Simulation summary

Q: What does HSE06 give for substitutional gold paired with the vanadium interstitial in Si-I (charge -1, spin 3/2, about C3v symmetry, nucleus: Si with 4 Si at 2.35 to 2.36 Å, 6.09 Å from the atom with the most spin, mean of 6 alike) (remark: sensitive to the k-mesh)?
A: The net unpaired spin inside the atomic Voronoi polyhedron is -0.007 electrons, the s contribution to the site's PAW-sphere spin magnetisation is -0.001 electrons and the local p-channel spin population (PAW-sphere projection) is -0.003 electrons.

Task: estimate the optB86b-vdW on r2SCAN geometries result for a molybdenum substitutional on silicon in Ni2Si (No. 62) (rich limits set by the pure elements or spontaneous vacancies, ignoring other compounds) (remark: not checked against measurements).
Answer: defect formation energy of dissolved Mo, Ni-rich chemical potentials, bulk Mo reference 1.12 eV and defect formation energy of dissolved Mo, Si-rich chemical potentials, bulk Mo reference 2.73 eV

Q: What does RPBE on r2SCAN+rVV10 geometries give for a shorted capacitor of polar (Pca21) ZrO2 (001) between W(110) electrodes (8 cation planes thick, bcc W strained to fit the film, abrupt single-domain model, polarization counted from cubic fluorite, with 1/2 H added for each outermost cation at its top interface, polarized away from the top interface) (remark: not checked against measurements)?
A: The ΔΦBn (top interface, vs. stoichiometric interface) is -0.02 eV.

Task: estimate the PBEsol ΔSCF on r2SCAN+rVV10 geometries result for a Cl atom (bonded to Cl) of intact adsorbed Cl2 on clean GaAs(110) (coverage 0.74 per nm²) (remark: its lab check passed, but had no case like this; at best metastable, as a reacted form is lower; less sure, as electrons probably drifted into a level that the hole pulls down).
Answer: Cl 2p3/2 BE (vs. E_vac of the adsorbate-free surface, one-point calibration to experiment) 201.62 eV